{"compound": "In-Zn-O in the amorphous phase (In:Zn at. ratio 1:3)", "system": "O atom (bonded to 1 In and 3 Zn; 2.90 Å from the defect) at an O vacancy with one H 3.4 Å away (charge -1; as H on metal; the missing O was bonded to 4 Zn; the metals nearest to the vacant site are In at 1.8 Å, Zn at 1.9 Å, Zn at 1.9 Å, Zn at 2.7 Å and Zn at 3.1 Å)", "method": "r²SCAN", "remark": "such values missed their lab check; a learned potential made the glass; it may ionize in a larger cell; metals trap two of the electrons, and in HSE06 such forms are almost never as stable as charge +1", "quadrupole coupling C_Q of ¹⁷O [MHz]": -2.19, "field-gradient asymmetry η": 0.44}
{"compound": "In-Zn-O in the amorphous phase (In:Zn at. ratio 5:1)", "system": "O atom (neighbours In at 2.10 Å (which has 5 O), Zn at 2.10 Å (4 O), In at 2.11 Å (6 O), In at 2.40 Å (6 O); 3.01 Å from the defect) at an O vacancy holding one H (charge +1; as H on metal; the missing O was bonded to 4 In; nearest metals In at 2.0 Å, In at 2.4 Å, In at 2.5 Å, In at 2.7 Å and Zn at 3.1 Å)", "method": "r²SCAN", "remark": "such values missed their lab check; a learned potential made the glass", "quadrupole coupling C_Q of ¹⁷O [MHz]": 4.89, "field-gradient asymmetry η": 0.13}
{"compound": "non-crystalline In–Ga–Zn oxide with [In]:[Ga]:[Zn] = 2:1:3", "system": "O atom (bonded to 3 In at 2.05 to 2.10 Å), pristine structure from quench run 7", "method": "r2SCAN with semicore states", "remark": "such values missed their lab check; a learned potential made the glass", "quadrupole coupling C_Q of ¹⁷O [MHz]": 5.52}
{"compound": "Ga₂O₃ in the amorphous state", "system": "O atom (bonded to 3 Ga; 3.53 Å from the defect) at interstitial H (charge -1; as H on metal; nearest metals Ga at 1.7 Å, Ga at 1.9 Å, Ga at 2.8 Å, Ga at 3.2 Å and Ga at 3.3 Å)", "method": "LAK on r2SCAN geometries", "remark": "such values missed their lab check; a learned potential made the glass; usually not the lowest form at this charge", "quadrupole coupling C_Q of ¹⁷O [MHz]": 5.97}
{"compound": "In-Zn-O in the amorphous phase (In:Zn at. ratio 1:2)", "system": "O atom (bonded to 4 In; 2.54 Å from the defect) at an O vacancy (charge +2; the missing O was bonded to 3 In and 1 Zn; nearest metals In at 2.2 Å, Zn at 2.2 Å, In at 2.5 Å, In at 2.5 Å and Zn at 3.2 Å)", "method": "r²SCAN", "remark": "such values missed their lab check; a learned potential made the glass; includes a lasting rearrangement of the glass; the sign means little, as η is near 1", "quadrupole coupling C_Q of ¹⁷O [MHz]": -1.60, "field-gradient asymmetry η": 0.94}
{"compound": "In-Ga-O in the amorphous phase (In:Ga at. ratio 1:5)", "system": "O atom (bonded to 1 In and 2 Ga; 3.98 Å from the defect) at interstitial H (charge -1; as a hydroxyl; nearest metals Ga at 2.4 Å, In at 2.6 Å, Ga at 2.7 Å, Ga at 2.9 Å and Ga at 2.9 Å)", "method": "r²SCAN", "remark": "such values missed their lab check; a learned potential made the glass; metals trap two of the electrons, and in HSE06 such forms are almost never as stable as charge +1", "quadrupole coupling C_Q of ¹⁷O [MHz]": 4.60, "field-gradient asymmetry η": 0.83}
{"compound": "Ga-Zn-O in the amorphous phase (Ga:Zn at. ratio 1:2)", "system": "O atom (bonded to 2 Ga and 1 Zn at 1.83 to 1.92 Å), pristine structure from quench run 3", "method": "r2SCAN with semicore states", "remark": "such values missed their lab check; a learned potential made the glass", "quadrupole coupling C_Q of ¹⁷O [MHz]": 4.25}
{"compound": "non-crystalline In–Ga–Zn oxide with [In]:[Ga]:[Zn] = 3:1:2", "system": "O atom (bonded to 2 In and 1 Ga; 3.56 Å from the defect) at an O vacancy holding one H (charge -1; as H on metal; the missing O was bonded to 1 In and 3 Zn; nearest metals Zn at 1.7 Å, Zn at 1.9 Å, In at 2.0 Å, Zn at 2.1 Å and Zn at 3.3 Å)", "method": "LAK on r2SCAN geometries", "remark": "such values missed their lab check; a learned potential made the glass; it may ionize in a larger cell; metals trap two of the electrons, and in HSE06 such forms are almost never as stable as charge +1", "quadrupole coupling C_Q of ¹⁷O [MHz]": 4.60}
{"compound": "In-Ga-O in the amorphous phase (In:Ga at. ratio 1:1)", "system": "O atom (bonded to 1 In and 2 Ga; to 2 In and 2 Ga without the defect; 2.48 Å from the defect) at interstitial H (charge -1; as a hydroxyl; nearest metals In at 2.5 Å, In at 2.5 Å, In at 2.6 Å, In at 2.8 Å and Ga at 3.0 Å)", "method": "r²SCAN", "remark": "such values missed their lab check; a learned potential made the glass; metals trap two of the electrons, and in HSE06 such forms are almost never as stable as charge +1; includes a lasting rearrangement of the glass", "quadrupole coupling C_Q of ¹⁷O [MHz]": 4.27, "field-gradient asymmetry η": 0.55}
{"compound": "non-crystalline In–Ga–Zn oxide with [In]:[Ga]:[Zn] = 1:3:2", "system": "O atom (bonded to 1 In, 1 Ga and 1 Zn; to 1 In, 2 Ga and 1 Zn without the defect; 1.39 Å from the defect) at an O vacancy (charge +2; the missing O was bonded to 1 In, 2 Ga and 1 Zn; nearest metals In at 2.0 Å, Ga at 2.3 Å, Zn at 2.4 Å, Ga at 2.4 Å and In at 2.7 Å)", "method": "r²SCAN", "remark": "such values missed their lab check; a learned potential made the glass; includes a lasting rearrangement of the glass", "quadrupole coupling C_Q of ¹⁷O [MHz]": 4.60, "field-gradient asymmetry η": 0.60}
{"compound": "amorphous In-Ga oxide (In:Ga = 2:1)", "system": "O atom (bonded to 2 In and 1 Ga; to 3 In and 1 Ga without the defect; 2.70 Å from the defect) at two interstitial H from a split H2 (charge 0; as one H on metal and a hydroxyl; the metals nearest to either H are In at 1.7 Å, Ga at 2.5 Å, In at 2.7 Å, In at 2.8 Å and In at 3.0 Å)", "method": "LAK on r2SCAN geometries", "remark": "such values missed their lab check; a learned potential made the glass", "quadrupole coupling C_Q of ¹⁷O [MHz]": 3.20}
{"compound": "non-crystalline In–Ga–Zn oxide with [In]:[Ga]:[Zn] = 1:2:1", "system": "O atom (bonded to 2 In and 1 Ga; 3.41 Å from the defect) at an O vacancy holding two H (charge +2; as one H on metal and a hydroxyl; the missing O was bonded to 2 In, 1 Ga and 1 Zn; nearest metals Zn at 2.0 Å, In at 2.2 Å, In at 2.3 Å, Ga at 2.5 Å and In at 3.4 Å)", "method": "r²SCAN", "remark": "such values missed their lab check; a learned potential made the glass", "quadrupole coupling C_Q of ¹⁷O [MHz]": 4.81, "field-gradient asymmetry η": 0.65}
{"compound": "In-Zn-O in the amorphous phase (In:Zn at. ratio 2:1)", "system": "O atom (bonded to 4 In at 2.15 to 2.37 Å), pristine structure from quench run 4", "method": "LAK on r2SCAN geometries", "remark": "such values missed their lab check; a learned potential made the glass", "quadrupole coupling C_Q of ¹⁷O [MHz]": 3.43}
{"compound": "Ga-Zn-O in the amorphous phase (Ga:Zn at. ratio 1:5)", "system": "O atom (bonded to 4 Zn at 1.92 to 2.04 Å), pristine structure from quench run 5", "method": "r2SCAN with semicore states", "remark": "such values missed their lab check; a learned potential made the glass", "quadrupole coupling C_Q of ¹⁷O [MHz]": 2.95}
{"compound": "non-crystalline In–Ga–Zn oxide with [In]:[Ga]:[Zn] = 2:3:1", "system": "O atom (bonded to 1 In and 2 Ga at 1.81 to 2.17 Å), pristine structure from quench run 5", "method": "LAK on r2SCAN geometries", "remark": "such values missed their lab check; a learned potential made the glass", "quadrupole coupling C_Q of ¹⁷O [MHz]": 5.47}
{"compound": "non-crystalline In–Ga–Zn oxide with [In]:[Ga]:[Zn] = 1:4:1", "system": "O atom (bonded to 3 Ga at 1.84 to 1.95 Å), pristine structure from quench run 5", "method": "LAK on r2SCAN geometries", "remark": "such values missed their lab check; a learned potential made the glass", "quadrupole coupling C_Q of ¹⁷O [MHz]": 5.58}
{"compound": "amorphous In-Ga-Zn oxide (In:Ga:Zn = 1:1:2)", "system": "O atom (bonded to 1 In, 1 Ga and 2 Zn; 3.16 Å from the defect) at an O vacancy holding one H (charge +1; as H on metal; the missing O was bonded to 2 In and 2 Zn; nearest metals Zn at 1.7 Å, In at 2.2 Å, In at 2.5 Å, Zn at 2.7 Å and Ga at 3.2 Å)", "method": "HSE06 on r2SCAN geometries", "remark": "such values missed their lab check; a learned potential made the glass", "quadrupole coupling C_Q of ¹⁷O [MHz]": 4.18}
{"compound": "In-Zn-O in the amorphous phase (In:Zn at. ratio 1:1)", "system": "O atom (bonded to 4 In; 3.45 Å from the defect) at interstitial H (charge -1; as a hydroxyl; nearest metals Zn at 2.5 Å, Zn at 2.7 Å, In at 2.8 Å, In at 2.8 Å and In at 3.0 Å)", "method": "HSE06 on r2SCAN geometries", "remark": "such values missed their lab check; a learned potential made the glass; it may ionize in a larger cell; metals trap two of the electrons, and in HSE06 such forms are almost never as stable as charge +1", "quadrupole coupling C_Q of ¹⁷O [MHz]": -2.19}
{"compound": "non-crystalline In–Ga–Zn oxide with [In]:[Ga]:[Zn] = 5:1:6", "system": "O atom (bonded to 1 In, 1 Ga and 2 Zn; 2.79 Å from the defect) at an O vacancy with one H 2.7 Å away (charge -1; as H on metal; the missing O was bonded to 1 In and 3 Zn; the metals nearest to the vacant site are Zn at 1.6 Å, Zn at 1.8 Å, In at 2.0 Å, Zn at 2.2 Å and Zn at 3.1 Å)", "method": "HSE06 on r2SCAN geometries", "remark": "such values missed their lab check; a learned potential made the glass; it may ionize in a larger cell; metals trap two of the electrons, and in HSE06 such forms are almost never as stable as charge +1", "quadrupole coupling C_Q of ¹⁷O [MHz]": 2.35}
{"compound": "non-crystalline In–Ga–Zn oxide with [In]:[Ga]:[Zn] = 3:1:1", "system": "O atom (bonded to 2 In and 1 Ga; 3.75 Å from the defect) at interstitial H (charge -1; as a hydroxyl; nearest metals Ga at 2.5 Å, In at 2.6 Å, In at 2.7 Å, Zn at 2.8 Å and In at 2.8 Å)", "method": "r²SCAN", "remark": "such values missed their lab check; a learned potential made the glass; it may ionize in a larger cell; metals trap two of the electrons, and in HSE06 such forms are almost never as stable as charge +1", "quadrupole coupling C_Q of ¹⁷O [MHz]": 6.10, "field-gradient asymmetry η": 0.56}
{"compound": "amorphous In-Ga-Zn oxide (In:Ga:Zn = 4:1:1)", "system": "O atom (bonded to 2 In, 1 Ga and 1 Zn; 3.64 Å from the defect) at an O vacancy holding one H (charge +1; as H on metal; the missing O was bonded to 2 In and 1 Ga; nearest metals Ga at 1.7 Å, In at 2.4 Å, In at 2.6 Å, In at 3.3 Å and In at 3.6 Å)", "method": "LAK on r2SCAN geometries", "remark": "such values missed their lab check; a learned potential made the glass", "quadrupole coupling C_Q of ¹⁷O [MHz]": -1.90}
{"compound": "non-crystalline In–Ga–Zn oxide with [In]:[Ga]:[Zn] = 10:1:1", "system": "O atom (bonded to 4 In; 3.59 Å from the defect) at interstitial H (charge +1; as a hydroxyl; nearest metals In at 2.5 Å, In at 2.6 Å, In at 2.6 Å, In at 2.7 Å and In at 3.2 Å)", "method": "r²SCAN", "remark": "such values missed their lab check; a learned potential made the glass", "quadrupole coupling C_Q of ¹⁷O [MHz]": 1.88, "field-gradient asymmetry η": 0.56}
{"compound": "amorphous InGaZnO₄ cooled from the melt at 3 K/ps", "system": "O atom (bonded to 1 In and 3 Zn; 3.88 Å from the defect) at interstitial H (charge -1; as H on metal; nearest metals Ga at 1.8 Å, In at 1.9 Å, Ga at 2.6 Å, In at 2.8 Å and Zn at 3.5 Å)", "method": "HSE06 on r2SCAN geometries", "remark": "such values missed their lab check; a learned potential made the glass; usually not the lowest form at this charge; includes a lasting rearrangement of the glass", "quadrupole coupling C_Q of ¹⁷O [MHz]": 1.46}
{"compound": "In-Ga-O in the amorphous phase (In:Ga at. ratio 1:2)", "system": "O atom (bonded to 4 In; 3.66 Å from the defect) at interstitial H (charge -1; as a hydroxyl; nearest metals In at 2.5 Å, In at 2.5 Å, Ga at 2.5 Å, Ga at 2.6 Å and In at 2.6 Å)", "method": "HSE06 on r2SCAN geometries", "remark": "such values missed their lab check; a learned potential made the glass; metals trap two of the electrons, and in HSE06 such forms are almost never as stable as charge +1", "quadrupole coupling C_Q of ¹⁷O [MHz]": 3.21}